uncovered Ru(0001) compared with a SiOCH surrogate, methylated amorphous SiO$_2$ carrying 2.8 Si-bound CH$_3$ and 1.4 OH per nm², initial uptake of tricarbonyl(trimethylenemethane)ruthenium after the inhibitor bis(dimethylamino)dimethylsilane (100 Pa; a full layer wherever it stays), at 10 Pa precursor; transition-state theory on r2SCAN+rVV10 (no better than guessing on published processes) (remark: this method missed its lab check on sticking probabilities; first steps on ideal surfaces, not a film's selectivity; one patch of a glass that a learned potential made; the slab may have a lower form; this approach missed its lab check on selectivity; uptake on Ru(0001) may be too high; uptake on SiOCH may be too high); log10 uptake rate on Ru(0001) minus log10 uptake rate on SiOCH at 250 °C 10.6; log10 uptake rate on Ru(0001) minus log10 uptake rate on SiOCH at 350 °C 8.8